First-principles data

## GeSi₂ (space group I4̄m2), under uniaxial strain of -2.4% in the [001] direction
HSE06 hybrid DFT results
theoretical direct gap Eg,dir: 0.825 eV

## MgMoSe4 (space group C2/c), +1.5% biaxial strain in the (010) plane
HSE06 hybrid DFT results
theoretical direct gap Eg,dir: 0.593 eV

## scandium indium gallium nitride (Sc₂InGaN₄) (space group R3m)
HSE06 hybrid DFT results
theoretical direct gap Eg,dir: 2.603 eV

## Cd4MgTe5 (space group R3m)
GGA-PBEsol results
theoretical direct gap Eg,dir: 0.861 eV

## Pb₂Sn₂Se₂TeS (space group Cm), under uniaxial strain of +0.8% in the [010] direction
HSE06 hybrid DFT results
theoretical direct gap Eg,dir: 0.584 eV
energy relative to the unstrained structure: 0.345 meV/atom
uniaxial normal stress (compression negative): 0.449 GPa

## scandium gallium aluminum nitride (ScGaAl₂N₄) (space group P4mm), pressure: 6 GPa
M08-HX results
theoretical direct gap Eg,dir: 4.657 eV

## sphalerite zinc telluride, under uniaxial strain of +1.2% in the [110] direction
RS-DDH results
theoretical direct gap Eg,dir: 1.973 eV
experiment: unstrained ZnTe (F-43m): band gap = 2.26 eV (298 K)

## potassium iridium sulfide (KIrS₂) (space group R3m)
MS0 results
theoretical direct gap Eg,dir: 1.699 eV

## KNaZn2Sb2 (space group P-3m1)
HSE06 hybrid DFT results
theoretical direct gap Eg,dir: 1.456 eV

## yttrium tin selenide (Y₂SnSe₄) (space group C2/m)
HSE06 hybrid DFT results
theoretical direct gap Eg,dir: 1.885 eV

## Mg₂Zn₂SSe₃ (space group P3m1), +2% [112̄0] uniaxial strain, lateral dimensions fixed
HSE06 hybrid DFT results
theoretical direct gap Eg,dir: 2.587 eV

## BeZn₄SeTe₄ (space group Imm2), (001) biaxial strain, ε = -1.5%
DD-r²SCANH+SOC results
theoretical direct gap Eg,dir: 2.466 eV

## hafnium(IV) sulfide (HfS₂) (space group R3̄m), pressure: 0.5 GPa
HSE06+D3 results
theoretical direct gap Eg,dir: 2.936 eV

## lanthanum gold selenide (LaAuSe₂) (space group Pnnm)
r²SCAN+SOC results
theoretical direct gap Eg,dir: 1.718 eV

## BeZn3Te4 (space group I-42m), +1% biaxial strain in the (001) plane
GGA-PBEsol results
theoretical direct gap Eg,dir: 1.713 eV

## Rb2TeF4Br2 (space group I4/mmm)
HSE06 hybrid DFT results
theoretical direct gap Eg,dir: 3.089 eV

## lithium silver chloride (Li₃AgCl₄) (space group R3m), under biaxial strain of +2% in the (0001) plane, other dimensions fixed
DD-PBE0 results
theoretical direct gap Eg,dir: 6.094 eV

## In3Al2As5 (space group I-4m2), on the lattice of In3Al2P5
r²SCAN+D3(BJ)-ATM results
theoretical direct gap Eg,dir: 1.332 eV

## Sr₂SH₂ (space group I4/mmm), in the unit cell of Ba₂SH₂
SCAN results
theoretical direct gap Eg,dir: 2.741 eV

## Al₄SnSiSe₂ (space group I4̄)
HSE06 hybrid DFT results
theoretical direct gap Eg,dir: 1.755 eV

## Rb₂PdF₂Br₂ (space group Pmm2), in the unit cell of Rb₂PdF₂Cl₂
GW (G₀W₀@PBEsol) results
theoretical direct gap Eg,dir: 3.613 eV

## Pb₄SSe₂Te (space group R3m)
HSE06 hybrid DFT results
theoretical direct gap Eg,dir: 0.925 eV

## Cd3Zn5S8 (space group P3m1), on the lattice of Mg3Zn5S8
HSE06 hybrid DFT results
theoretical direct gap Eg,dir: 2.601 eV

## yttrium scandium indium nitride (Y₂ScInN₄) (space group Cmmm), (001) biaxial strain, ε = -1.2%
DFT-LDA results
theoretical direct gap Eg,dir: 0.726 eV